Simulation summary

formula  system  theory  remark  energy of solution of nitrogen from NH₃, releasing H₂O [eV per N]  E_vac offset change vs. undoped film (dopant-side face − far face) [eV]
free-standing (101) slab of tetragonal (P42/nmc) HfO₂ with 6 cation layers  indexed on a 3.6 × 3.6 × 5.2 Å cell, bare, doped with 2 N for O and 1 O vacancy per 45 Å² cell, dopants in the outermost cation layer  r²SCAN+rVV10  not checked against measurements; the doped film is only metastable  2.692  0.30